DFT results

bilayer of α-In2Se3-type Al2Te3 (fourfold side down) sliding from AbBcA BcCaB to AbBcA CaAbC stacking, registry given bottom first, anions in caps
functional: r2SCAN+rVV10
remark: not checked against measurements
magnitude of the electrostatic potential drop across a lone α-In₂Se₃-type Al₂Te₃ layer on this lattice: 1.431 V